DFT results

slab model of the orthorhombic Pca21 HfO2 (100) surface (free-standing, 4 cation layers), polar axis c, with 2 × (O replaced by 2 F) on each face per 25 Å² cell by r²SCAN on r²SCAN+rVV10 geometries (remark: not checked against measurements) → specific surface energy (mean of both faces, relative to the crystal and free HF and H2O at 0 K) -1.23 J m-2, total energy referenced to the monoclinic (P21/c) bulk crystal and isolated HF and H2O at T = 0 K -424.2 meV per cation, energy of the uncleaved crystal above the bulk monoclinic phase (space group P21/c) 61.7 meV per cation, E_sub per substitution of 2 F for one O on the pristine slab, using HF and producing H2O (negative when energetically favoured) -2.279 eV, absolute vacuum-level difference between the two surfaces 0.00 eV